Simulation summary

crystal; system; method; remark; shortest adsorbate–surface F–Hf distance [Å]
atomic F adsorbed on hydroxylated monoclinic HfO2(001), with 7.6 bridging OH per nm²; coverage 0.95 per nm²; r²SCAN+rVV10; a bond of the surface opens; 2.10